Simulation summary

With r2SCAN, we obtain for In4Mg4La5 (space group I4/m) a formation energy of -0.45 eV/atom. With r2SCAN, we obtain for ZnTi3N (space group Cmcm) a formation energy of -1.00 eV/atom.